[r2SCAN meta-GGA] AuSn8W7O32 [P1, triclinic]: atomic volume = 13.8 Å³/atom
[r²SCAN+rVV10] PrAuSb2 [P4/nmm, tetragonal]: atomic volume = 25.5 Å³/atom